First-principles data

BaAs3 in P2_1/c, no. 14, (001)-oriented surface, 8.5 Å slab
functional: DFT-LDA
EA: 3.42 eV